Computed values

WGe₂/3C-SiC (001) Schottky junction; r²SCAN with HSE06 band edges (remark: this method failed its lab check); electron injection barrier 0.36 eV; hole injection barrier 1.86 eV